DFT results

intermetallic VAu4 (I4/m), (110)-oriented surface, 4.5 Å thick film by DFT-PBEsol -> magnetization M 0.43 Bohr magnetons per atom
K4IrO4 (I4/m), (100) surface, 7.8 Å film by DFT-PBEsol -> magnetization M 0.33 Bohr magnetons per atom
manganese cobalt germanide (MnCoGe2) (P6/mmm) by DFT (LDA) -> magnetization M 0.37 Bohr magnetons per atom
Sm (P63/mmc) by DFT-PBE -> magnetization M 6.62 Bohr magnetons per atom
CoIr2 (P-3m1), (0001) surface, 6.4 Å film by PW91 (remark: doubtful) -> magnetization M 0.86 Bohr magnetons per atom
chromium tantalum oxide (CrTaO4) (Pmn21), (100)-oriented surface, 9.1 Å thick film by DFT-HSE06 -> magnetization M 0.50 Bohr magnetons per atom
NiAs-type CrTe (P63/mmc), (10-10)-oriented surface, 7.0 Å thick film by DFT-PBEsol -> magnetization M 1.95 Bohr magnetons per atom
sodium manganese chloride (Na2MnCl4) (Pbam) by DFT-r2SCAN -> magnetization M 0.71 Bohr magnetons per atom